First-principles data

According to HSE, NiAu2Zn3 (space group P4/mmm, no. 123) has a volume of 14.6 Å³/atom.